Calculated properties

Q: What does rev-vdW-DF2 give for Br1 Cl3 I2 Ti2 in No. 6?
A: The formation energy per atom is -1.5 eV/atom.

Task: estimate the LDA+U result for Cu substituting for Al in MgAl2O4 spinel in Fd-3m (1 in 16).
Answer: theoretical maximum gap around the Fermi energy 3.498 eV and theoretical occupied-unoccupied gap 1.262 eV

Q: What does r²SCAN give for the neutral V_C defect in C1 Si5 in No. 10 (48 atoms/cell)?
A: The greatest distance moved by any host atom is 0.576 Å.

Task: estimate the r2SCAN+D4 result for N substituting for O (2-fold site) in CuSO3 in C2/m (1 in 18).
Answer: net spin magnetization integrated over the cell 1 μB and largest atomic spin magnetic moment 0.622 μB

Task: estimate the r²SCAN result for Ba1 Si1 Sr1(100) surface in No. 62 (film thickness 8.4 Å).
Answer: conduction band minimum below the vacuum level 1.6 eV

Q: What does HSE give for Pd3PtIn4 in Im-3m?
A: The mean atomic volume is 18 Å^3/atom.

Q: What does PET-OMat-S (machine-learned potential) give for a neutral In vacancy in Ni6InSn in P4/mmm (32-atom cell, from the pure elements)?
A: The E_form is 2.8 eV.

Task: estimate the HSE result for Au1 Cs1 Se1 Te2(001) surface in No. 15 (film thickness 11.4 Å).
Answer: valence band maximum below the vacuum level 5.1 eV

Q: What does SevenNet-0 (machine-learned potential) give for Cu4 In1 Pd7 in No. 2?
A: The mean atomic volume is 15 Å^3/atom.

Task: estimate the r²SCAN result for the Ni_Cu defect in Cu2 O1 Ti3 in No. 213 (substitution level 1/8).
Answer: lattice parameter a 6.681 Å, mean dopant-site bond length (CN = 12) 2.687 Å and per-atom volume change ΔV/V0 -0.417 %

Task: estimate the r2SCAN+SOC result for the neutral V_Au defect in Au1 Cu2 La2 in No. 127 (30 atoms/cell).
Answer: D(E) averaged from about 0.4 eV below to about 0.4 eV above EF 0.745 states/eV per atom

Task: estimate the GGA-PBEsol result for Ca1 O8 Ti2 W1(100) surface in No. 12 (film thickness 10.5 Å).
Answer: γ_surf 0.6 J m-2

Task: estimate the HSE result for Si substituting for Bi (3-fold site) in HP-Bi2O3 in P31c (1 in 16) (remark: doubtful).
Answer: theoretical maximum gap around the Fermi energy 2.376 eV, net spin magnetization integrated over the cell 0.500 μB and largest atomic spin magnetic moment 0.045 μB
Measurements on Bi2O3 (phase not stated) find a band gap of 2.8 eV (n-type electrode).

Task: estimate the rVV10 result for the Li_Bi defect (next to 6 Te) in sulphotsumoite (Bi₃Te₂S) (substitution level 1/18) (remark: doubtful).
Answer: energy of substitution -0.7 eV

Task: estimate the r2SCAN+rVV10 result for beta-lithium hexafluorovanadate(III).
Answer: largest atomic spin magnetic moment 1.630 μB

Q: What does HSE give for MgTl2SiSe4 in I-42m?
A: The mean atomic volume is 27 Å^3/atom.

Task: estimate the optPBE-vdW result for Co3 Ru1(112̄0) surface in No. 187 (film thickness 3.8 Å).
Answer: total magnetic moment per atom 1.3 μB/atom

Q: What does r2SCAN+D3(BJ) give for Mo1 S3 Se5 Ta2 W1 in No. 8?
A: The mean separation ⟨d⟩ between molybdenum and its 6 closest neighbors is 2.505 Å and the mean separation ⟨d⟩ between tungsten and its 6 closest neighbors is 2.516 Å.

Q: What does GGA-PBEsol give for the neutral V_Li defect (site 2 of 3) in Cu1 Li5 O4 in No. 12 (40-atom host supercell, chemical potentials taken from the elemental phases)?
A: The E_form is 3.8 eV.

Q: What does r2SCAN+D3(BJ) give for the (10-10) surface of ZrPtSi in P-62m (9.5 Å film) (remark: doubtful: it includes the strain energy of another functional's geometry)?
A: The γ_surf is 2.5 J m-2.

Task: estimate the r²SCAN result for LaAg2Al2 in P4/nmm.
Answer: formation energy per atom -0.4 eV/atom

Task: estimate the HSE result for Co2 Ga1 Ge2 in No. 164.
Answer: D(E) averaged from about 0.4 eV below to about 0.4 eV above EF 0.244 states/eV per atom

Task: estimate the BEEF-vdW result for the neutral Hᵢ defect in UBC (uranium borocarbide) in No. 63 (24 atoms/cell).
Answer: D(E) averaged from about 0.4 eV below to about 0.4 eV above EF 1.261 states/eV per atom

Task: estimate the WC result for Al6 Co1 Cu3 in No. 156.
Answer: D(E) averaged from about 0.2 eV below to about 0.2 eV above EF 0.191 states/eV per atom